DFT results

clean NiAl(110) surface, surface Ni atom (bonded to 6 Al and 4 Ni, and to 2 O of the adsorbate; 0.2 Å below the adsorbate-free surface's top heavy atom) beside reacted O3 (split into 3 × O (on Al and Ni)), at a coverage of 1.08/nm²
functional: RPBE ΔSCF on r2SCAN+rVV10 geometries
remark: its lab check passed, but had no case like this; other products may be lower
EB(Ni 2p3/2) (EF = 0, calibrated to one experimental line): 852.31 eV
Ni 2p3/2 BE shift from the substrate signal: -0.57 eV

IGZO (P2/m), In vacancy defect neighboring a Hf-for-In substitution, Ga and Zn ordered in rows, charge -1, spin 1/2, on the In site with 6 O at a mean 2.19 Å and the In site with 6 O at a mean 2.19 Å, about C1 symmetry, nucleus: O with 1 Zn at 2.02 Å and 2 In at 2.23 Å, with the most spin
functional: HSE06 hybrid DFT
a_iso(¹⁷O): -50.3 MHz
¹⁷O anisotropic hfi parameter (A∥ − a)/2: -133 MHz
nuclear quadrupole coupling constant of ¹⁷O: -14.6 MHz
EFG asymmetry (Vxx − Vyy)/Vzz: 0.02
∫(ρ↑ − ρ↓) dV over the atom's Voronoi cell: 0.926 electrons
s-orbital spin population in the atom's PAW sphere: 0.013 electrons

the gas-phase dissociative electron attachment e⁻ + 1-C4H8 → C2H5 + C2H3⁻, parent molecule: 1-butene
functional: CCSD(T)//ωB97X-D3(BJ)
remark: not checked against measurements
minimum energy thermochemically required for the reaction at 0 K: 3.55 eV

TiN(111), with a full layer of NH in the places of the next N, (dimethylamino)trimethylsilane adsorbed, 0.93 nm² cell, gas at 10 Pa
functional: transition-state theory on rev-vdW-DF2//r2SCAN+rVV10
remark: not checked against measurements
lg θeq for molecular adsorption at 250 °C, with no reactions considered: -8.7